Computed values

Q: What does B3LYP-D4/C-PCM with 12 explicit outer waters give for [PbCl₄]²⁻ in aqueous solution (seesaw, singlet) (remark: a species may have a lower form)?
A: The d_avg(Pb–Cl) is 2.878 angstrom, the total number of HBs donated to the outer solvating waters is 0.00 and the n_HB accepted from outer-shell waters is 10.